First-principles data

r2SCAN predicts that CaBiO₂Cl (space group No. 11) has an elongation of the equilibrium crystal shape of 1.157, an equilibrium morphology flatness of 1.8, a Wulff area fraction of the main facet family of 28 %, a weighted surface energy of the Wulff shape of 0.45 J m-2, a formation energy ΔE_f for a 5 nm crystallite of -2.154 eV atom⁻¹ and a Wadell sphericity of the Wulff polyhedron of 0.83.
r2SCAN predicts that K₂Ni₂C₁₂O₁₂·2H₂O (space group No. 14) has an elongation of the equilibrium crystal shape of 1.37, an equilibrium morphology flatness of 1.465, a Wulff area fraction of the main facet family of 33 %, a weighted surface energy of the Wulff shape of 0.43 J m-2, a formation energy ΔE_f for a 5 nm crystallite of -0.979 eV atom⁻¹ and a Wadell sphericity of the Wulff polyhedron of 0.85.
r²SCAN+rVV10 predicts that Sc₈FeCu₂ (space group No. 12) has an elongation of the equilibrium crystal shape of 1.02, an equilibrium morphology flatness of 1.021, a Wulff area fraction of the main facet family of 20 %, a weighted surface energy of the Wulff shape of 1.60 J m-2, a formation energy ΔE_f for a 5 nm crystallite of 0.141 eV atom⁻¹ and a Wadell sphericity of the Wulff polyhedron of 0.96.
r2SCAN gives Fe2Pt (space group I41/amd) an elongation of the equilibrium crystal shape of 1, an equilibrium morphology flatness of 1.06, a weighted surface energy of the Wulff shape of 2.06 J m-2, a formation energy ΔE_f for a 5 nm crystallite of -0.003 eV atom⁻¹ and a Wadell sphericity of the Wulff polyhedron of 0.96.
r2SCAN gives YCo₂In (space group No. 51) an elongation of the equilibrium crystal shape of 1.05, an equilibrium morphology flatness of 1.5, a Wulff area fraction of the main facet family of 37 %, a weighted surface energy of the Wulff shape of 1.29 J m-2, a formation energy ΔE_f for a 5 nm crystallite of -0.098 eV atom⁻¹ and a Wadell sphericity of the Wulff polyhedron of 0.90.
r2SCAN predicts that MnPt₅Ge (space group No. 123) has an elongation of the equilibrium crystal shape of 1, an equilibrium morphology flatness of 1.2, a weighted surface energy of the Wulff shape of 1.666 J m-2, a formation energy ΔE_f for a 5 nm crystallite of -0.268 eV atom⁻¹ and a Wadell sphericity of the Wulff polyhedron of 0.94.
r²SCAN+rVV10 predicts that Mg2NiZn3 (space group R-3m) has an elongation of the equilibrium crystal shape of 1.12, an equilibrium morphology flatness of 1, a weighted surface energy of the Wulff shape of 1.524 J m-2, a formation energy ΔE_f for a 5 nm crystallite of -0.066 eV atom⁻¹ and a Wadell sphericity of the Wulff polyhedron of 0.97.
r2SCAN predicts that 2H-copper gallium oxide has an elongation of the equilibrium crystal shape of 2.15, an equilibrium morphology flatness of 1, a Wulff area fraction of the main facet family of 70 %, a weighted surface energy of the Wulff shape of 1.134 J m-2, a formation energy ΔE_f for a 5 nm crystallite of -1.402 eV atom⁻¹ and a Wadell sphericity of the Wulff polyhedron of 0.86.
r2SCAN gives K₂NaFeO₃ (space group No. 67) an elongation of the equilibrium crystal shape of 1.3, an equilibrium morphology flatness of 1.123, a weighted surface energy of the Wulff shape of 0.65 J m-2, a formation energy ΔE_f for a 5 nm crystallite of -1.579 eV atom⁻¹ and a Wadell sphericity of the Wulff polyhedron of 0.90.
r2SCAN predicts that h-TiAl₂ has an elongation of the equilibrium crystal shape of 1.06, an equilibrium morphology flatness of 1.06, a weighted surface energy of the Wulff shape of 1.678 J m-2, a formation energy ΔE_f for a 5 nm crystallite of -0.251 eV atom⁻¹ and a Wadell sphericity of the Wulff polyhedron of 0.91.
r2SCAN predicts that Ni₂VTe₃ (space group No. 11) has an elongation of the equilibrium crystal shape of 1.22, an equilibrium morphology flatness of 9.42 and a Wulff area fraction of the main facet family of 83 %.
r2SCAN gives C49 hafnium digermanide an elongation of the equilibrium crystal shape of 1.07, an equilibrium morphology flatness of 1.22, a Wulff area fraction of the main facet family of 29 %, a weighted surface energy of the Wulff shape of 1.194 J m-2, a formation energy ΔE_f for a 5 nm crystallite of -0.311 eV atom⁻¹ and a Wadell sphericity of the Wulff polyhedron of 0.94.